Simulation summary

Ni(acac)2 adsorbed on Al/Ni-terminated NiAl(110) precovered with 11.0 H per nm², 1.64 nm² cell, acac: acetylacetonate; rev-vdW-DF2; net Bader charge of the adsorbate -0.80 e; Δφ on adsorption -0.93 eV; maximum harmonic vibrational wavenumber of the adsorbate 3105 cm⁻¹
CH3 on Al/Rh-terminated RhAl(110) in the presence of preadsorbed PF3 (3.0 × 10¹⁴ cm⁻²), cell cross-section 1.01 nm^2; rev-vdW-DF2; net Bader charge of the adsorbate -0.39 e; Δφ on adsorption -0.17 eV; maximum harmonic vibrational wavenumber of the adsorbate 3017 cm⁻¹
OCCH2CC(O)O_ads on iridium (100); rev-vdW-DF2; net Bader charge of the adsorbate -0.85 e; Δφ on adsorption at 1.19 nm² per adsorbate 0.28 eV; maximum harmonic vibrational wavenumber of the adsorbate 2947 cm⁻¹
Si-terminated NiSi2(111) with 15.6 Si per nm² preadsorbed plus adsorbed atomic H, cell cross-section 1.15 nm^2; rev-vdW-DF2; net Bader charge of the adsorbate -0.60 e; Δφ on adsorption -0.07 eV; maximum harmonic vibrational wavenumber of the adsorbate 1978 cm⁻¹
HCO adsorbed on Ru(10-15) precovered with 5.9 C2H5 per nm², 1.35 nm² cell; rev-vdW-DF2 (remark: the layer rearranges into a higher form than its reference, and a lower one may exist; the layer has a lower arrangement that the search missed; the search may have missed a lower arrangement of the layer); net Bader charge of the adsorbate -0.82 e; Δφ on adsorption 0.11 eV; maximum harmonic vibrational wavenumber of the adsorbate 1929 cm⁻¹
H2 adsorbed on bare TiN(111), ending in Ti, coverage 1.08 per nm², intact; r2SCAN+rVV10 (remark: the slab's magnetism is unchecked; the slab's magnetism is probably much exaggerated; at best metastable, as a reacted form is lower in r2SCAN+rVV10); net Bader charge of the adsorbate -0.31 e; ΔΦ -0.15 eV; unsigned net spin moment of the adsorbate by Hirshfeld population analysis 0.06 μ_B
BH2 on Rh(211) with 1.7 hfac nm⁻² preadsorbed, 1.78 nm² cell, hfac: hexafluoroacetylacetonate; rev-vdW-DF2 (remark: the layer has a lower arrangement that the search missed; the search may have missed a lower arrangement of the layer); net Bader charge of the adsorbate 0.02 e; Δφ on adsorption -0.01 eV; maximum harmonic vibrational wavenumber of the adsorbate 1680 cm⁻¹
atomic Cl adsorbed on Si-terminated C54-TiSi2(111) precovered with 1.7 C6H6 per nm², cell cross-section 1.82 nm^2; rev-vdW-DF2; net Bader charge of the adsorbate -0.70 e; Δφ on adsorption 0.06 eV; maximum harmonic vibrational wavenumber of the adsorbate 212 cm⁻¹